First-principles data

Formula & System & Method & Remark & Result \\
\hline
ordinary Zn–O bond in the vicinity of the interface of amorphous Al₂O₃ on amorphous In₃GaZn₂O₈ & 0.6 Å into the amorphous In3GaZn2O8 from interface 2, total charge 0, reaction: Zn-O + H2 → Zn-H + H-O & HISS & one path at one site in one model; may include a change elsewhere in the stack; the reactants have a lower arrangement; not checked against measurements & energy change from the isolated neutral site and gaseous H₂ to the initial state 1.65 eV \\
polar o-Hf₀.₅Zr₀.₅O₂ with 18.8% of the cations replaced by Fe and 4.69% of the O sites left vacant as compensation & stress-free, one Hf₁₃Zr₁₃Fe₆O₆₁ SQS, monodomain, 1 = long axis, 3 = polarization direction with fluorite as the nonpolar reference & r2SCAN+rVV10 & not checked against measurements; an electronic state is unsure & elastic constant C44 69 GPa; elastic constant C55 69 GPa; elastic constant C66 95 GPa \\
dehydrated a-SiO₂ surface carrying free OH groups (1.4 per nm²) alongside strained, exposed Si atoms & C atom (in C6H10; bonded to 2 C, and to Si of the surface) of reacted 3-hexyne (inserted into a surface Si-O bond), θ = 0.69 nm⁻² & HSE06 ΔSCF on r2SCAN+rVV10 geometries & not checked against measurements; one small patch, and a learned potential made the glass; the surface is metastable, as it has a lower form; other products may be lower & core-level C 1s binding-energy shift (relative to C bonded to 2 C in gaseous hexyne) -0.51 eV \\
interstitial H at the coincidence interface of Si-terminated CoSi2(111) with two sheets of graphene & one solute atom per 1.10 nm², matched at 3:7 surface cells, rotated by 10.9°, graphene strained by 0.1% and 0.1% & rev-vdW-DF2 & not checked against measurements; an idealized interface, with no sites tried inside the graphene & ΔE_seg for the preferred segregation site, vs an interstitial site in bulk CoSi₂ (<0 = bound) -1.25 eV \\